Calculated properties

We ran BLYP on yttrium-site lutetium (next to 2 Al, 10 Y and 1 Zn) in Al2Y8Zn (P-1, No. 2) (substitution level 1/24) (remark: doubtful: it includes the strain energy of another functional's geometry) and found that its substitution energy is 0.12 eV.
When a neutral selenium vacancy in Cl6Cs2Se (Fm-3m, No. 225) (supercell size: 36 atoms, reference: pure elements) is calculated with HSE06 (remark: doubtful: it includes the strain energy of another functional's geometry), the energy of formation is 4.18 eV.
We ran PBEsol on a neutral Pd vacancy in PdCu (R-3m) (32-atom cell) and found that its density of states within about 0.4 eV of the Fermi energy is 0.589 states/eV per atom.
When Bi2SeTe2 (P21/m, No. 11) is calculated with HSE06, the a is 6.425 Å, the lattice parameter b is 4.358 Å, the c lattice constant is 12.24 Å, the D_calc is 7.416 g/cm^3, the average nearest-neighbor distance is 2.887 Å and the β (conventional cell) is 100.8 °. Measurements on Bi2SeTe2 (kawazulite, R-3m) find a density of 8.08 g/cm³ (calculated from X-ray cell).
We ran HISS on the (11-20) CHf2Si surface (P63/mmc, No. 194) (slab thickness = 8.1 Å) (remark: doubtful) and found that its density of states within about 0.2 eV of the Fermi energy is 0.404 states/eV per atom.
We ran r²SCAN+rVV10 on GeMnNi4Si5 (Cm, No. 8) and found that its density of states within about 0.4 eV of the Fermi energy is 0.341 states/eV per atom, its near-E_F spin polarization is -10.40 % and its max. atomic spin moment m_s is 4.020 μ_B.
When a neutral zinc vacancy (next to 2 S and 2 Te) in S2TeZn3 (Imm2, No. 44) (supercell size: 30 atoms, reference: pure elements) is calculated with LDA (remark: doubtful: it includes the strain energy of another functional's geometry), the energy of formation is 2.66 eV.
We ran HISS on a neutral titanium vacancy (3-fold site) in Al2C3Ta2Ti3 (R-3m, No. 166) (supercell of 40 atoms) and found that its density of states within about 0.4 eV of the Fermi energy is 0.305 states/eV per atom.
We ran WC on Al2O6PbSr (Fm-3m, No. 225) and found that its calculated energy gap is 0.00 eV.
We ran HISS on the (101) GeTa2 surface (I4/mcm, No. 140) (slab thickness = 6.0 Å) (remark: doubtful: it includes the strain energy of another functional's geometry) and found that its surface energy per unit area is 2.50 J m-2.
We ran rev-vdW-DF2 on a neutral silver vacancy in Ag3Te (Pm-3m, No. 221) (supercell of 32 atoms) and found that its density of states within about 0.4 eV of the Fermi energy is 0.227 states/eV per atom.
We ran PBEsol on aluminum-site germanium (next to 8 Al and 4 Ti) in Al6MoTi (P4/mmm, No. 123) (substitution level 1/24) and found that its substitution energy is -0.01 eV.
When the (110) Au2Bi2Ge surface (P-1, No. 2) (slab thickness = 7.7 Å) is calculated with HSE12s (remark: doubtful: it includes the strain energy of another functional's geometry), the surface energy per unit area is 0.32 J m-2.
We ran r2SCAN on the (100) BaCoO8Te2 surface (C2/m, No. 12) (slab thickness = 8.4 Å) and found that its surface energy per unit area is 0.39 J m-2.
We ran PET-OMat-S (machine-learned potential) on yttrium-site hafnium (next to 6 S) in S3Se2Y6 (C2/m, No. 12) (substitution level 1/18) and found that its substitution energy is 1.93 eV.
When the (111) In2NSc6 surface (Fm-3m, No. 225) (slab thickness = 5.1 Å) is calculated with LDA, the calculated energy gap is 0.00 eV.